Simulation summary

When VCr$_{3}$Fe$_{10}$ (Amm2, No. 38) is calculated with DFT-PBEsol, the formation energy per atom is 0.00 eV per atom.

We ran r²SCAN+D3(BJ)-ATM on a two-dimensional structure of TaSn$_{2}$SSe$_{5}$ (Cm, No. 8) (1-layer-thick film) and found that its formation energy per atom is -0.54 eV per atom.

When a (101) slab of CaTaIr (P4/nmm, No. 129) (thickness t = 15.0 Å) is calculated with DFT-r2SCAN, the electron work function is 3.73 eV.

We ran DFT-HSE06 on a (11$\bar{2}$0) slab of La$_{2}$CoAlO$_{6}$ (R$\bar{3}$, No. 148) (thickness t = 10.7 Å) and found that its calculated smallest valence-to-conduction band gap at the same k-point is 3.218 eV.

When PtAg$_{3}$ (Pm$\bar{3}$m, No. 221) is calculated with vdW-DF2 (remark: doubtful), the electronic density of states near the Fermi level (within about 0.4 eV) is 0.274 states/eV per atom.

When a (10$\bar{1}$1) slab of Ta$_{6}$Zn$_{7}$ (R$\bar{3}$m, No. 166) (thickness t = 12.8 Å) is calculated with DFT-r2SCAN, the average nearest-neighbor distance ⟨d$_{NN}$⟩ is 2.593 Å, the film thickness t from the outermost nuclear positions is 12.34 Å and the minimum interatomic distance is 2.448 Å.

When the neutral point defect Mn$_{\mathrm{Pt}}$ in MnPtNi$_{2}$ (P4/mmm, No. 123) (32-atom host supercell, chemical potentials taken from the elemental phases) is calculated with DFT-r2SCAN, the defect formation energy is 0.79 eV.

When the point defect Ge$_{\mathrm{In}}$ (site 3 of 3) in La$_{3}$In$_{5}$ (Cmcm, No. 63) (sublattice concentration 1/20) is calculated with DFT-HSE06, the substitution energy is -0.37 eV.

When the neutral point defect Li$_{\mathrm{i}}$ in In$_{5}$GaN$_{4}$As$_{2}$ (Cm, No. 8) (24 atoms per supercell) is calculated with DFT-PBEsol (remark: doubtful: it relaxed to a cell whose proportions differ from the given one's by over 8%), the electronic density of states near the Fermi level (within about 0.4 eV) is 0.106 states/eV per atom.

When MnAl2 (Fddd) is calculated with AM05+SOC, the electronic density of states near the Fermi level (within about 0.4 eV) is 0.662 states/eV per atom, the maximum spin magnetic moment on a single atom is 1.184 μ_B and the maximum on-site orbital magnetic moment (absolute value) is 0.045 μ_B.

We ran DFT-r2SCAN on Ga substituting for Zn in Ni9ZnSb2 (P4/mmm) (1 in 4) and found that its substitution energy is -0.57 eV.

When the neutral point defect Si$_{\mathrm{Ti}}$ (site 2 of 4) in Ti$_{4}$RuNi$_{3}$Si$_{4}$ (Pm, No. 6) (24-atom host supercell, chemical potentials taken from the elemental phases) is calculated with DFT (LDA) (remark: doubtful: it includes the strain energy of another functional's geometry), the defect formation energy is 2.29 eV.

When a (100) slab of PtZn$_{3}$ (I4/mmm, No. 139) (thickness t = 9.3 Å) is calculated with DFT-r2SCAN, the average nearest-neighbor distance ⟨d$_{NN}$⟩ is 2.609 Å, the film thickness t from the outermost nuclear positions is 7.616 Å and the minimum interatomic distance is 2.562 Å.

When a (111) slab of VPd$_{3}$ (Pm$\bar{3}$m, No. 221) (thickness t = 8.9 Å) is calculated with DFT (LDA), the electronic density of states near the Fermi level (within about 0.2 eV) is 1.306 states/eV per atom, the spin polarization around the Fermi energy is 62.34 % and the maximum spin magnetic moment on a single atom is 1.621 μ_B.

When Hf$_{6}$NiTe$_{2}$ (P31m, No. 157) is calculated with TM, the electronic density of states near the Fermi level (within about 0.4 eV) is 0.635 states/eV per atom.

We ran r²SCAN+SOC on the point defect Y$_{\mathrm{La}}$ (12-fold site) in La$_{2}$Zn$_{2}$Al$_{3}$ (Cmcm, No. 63) (12.5% Y substitution) and found that its electronic density of states near the Fermi level (within about 0.4 eV) is 0.487 states/eV per atom.

When a (101) slab of CsHS (I4/m, No. 87) (thickness t = 18.0 Å) is calculated with DFT-HSE06, the electron affinity is 0.92 eV.

When the (100) surface of Co2Ge3O8 (C2/m) (14.3 Å film) is calculated with DFT-PBEsol, the electron work function is 4.77 eV.

When the (001) surface of Ba3Ag2Zn4 (C2/m) (8.9 Å film) is calculated with DFT-r2SCAN, the electron work function is 2.71 eV.

We ran DFT-PBEsol on a (11$\bar{2}$0) slab of Sc$_{4}$PtNi$_{3}$ (R$\bar{3}$m, No. 166) (thickness t = 4.5 Å) (remark: doubtful) and found that its electronic density of states near the Fermi level (within about 0.2 eV) is 0.818 states/eV per atom.

When Ga2S2Te (I41md) is calculated with DFT (LDA), the calculated width of the largest electronic gap close to E$_{F}$ is 1.906 eV and the calculated energy separation between the highest filled and lowest empty states is 1.906 eV.

We ran DFT-r2SCAN on a (100) slab of TaRu (Cmmm, No. 65) (thickness t = 12.2 Å) and found that its average nearest-neighbor distance ⟨d$_{NN}$⟩ is 2.641 Å, its film thickness t from the outermost nuclear positions is 11.92 Å and its minimum interatomic distance is 2.562 Å.

When a (0001) slab of In$_{2}$Te (P$\bar{3}$m1, No. 164) (thickness t = 11.0 Å) is calculated with DFT-PBEsol, the electron work function is 3.71 eV.

When Co$_{5}$Cu$_{2}$ (P3m1, No. 156) is calculated with DFT-PBEsol, the lattice parameter a is 2.464 Å and the lattice parameter c is 28.37 Å.

We ran DFT-HSE06 on the neutral point defect Mg$_{\mathrm{Ag}}$ in MgAgF$_{4}$ (P2$_{1}$/c, No. 14) (24-atom host supercell, chemical potentials taken from the elemental phases) (remark: doubtful: it includes the strain energy of another functional's geometry) and found that its defect formation energy is -7.79 eV.

When a (001) film of TaPd2 (about 12 Å thick, with Ag for the outermost Pd) is calculated with TM, the electron work function is 4.47 eV.

When AsNbO$_{4}$ (P$\bar{1}$, No. 2) is calculated with rVV10 (remark: without LO-TO splitting), the highest Γ-point phonon frequency is 809 cm-1.

When the point defect Na$_{\mathrm{Cu}}$ in Pt$_{7}$Cu (Fm$\bar{3}$m, No. 225) (sublattice concentration 1/4) is calculated with DFT-r2SCAN, the lattice parameter a is 7.823 Å, the mean distance between the dopant and its 12 nearest neighbours is 2.799 Å and the relative change in mean atomic volume is 0.685 %.

When CuAgPbTe$_{3}$ (P1, No. 1) is calculated with AM05, the electronic density of states near the Fermi level (within about 0.4 eV) is 0.512 states/eV per atom.

When the point defect Hf$_{\mathrm{Sc}}$ in Sc$_{2}$RhGa$_{8}$ (Cmmm, No. 65) (sublattice concentration 1/6) is calculated with PET-OMat-S (machine-learned potential), the substitution energy is 0.48 eV.

We ran DFT-HSE06 on the point defect Ta$_{\mathrm{Zr}}$ in Zr$_{2}$IrNi$_{3}$Si$_{4}$ (P$\bar{4}$m2, No. 115) (sublattice concentration 1/8) and found that its substitution energy is 1.93 eV.

When In2Ga2S3Se3 (R3) is calculated with PET-MAD-S 1.6+D3(BJ) (machine-learned potential), the formation energy per atom is -0.65 eV per atom.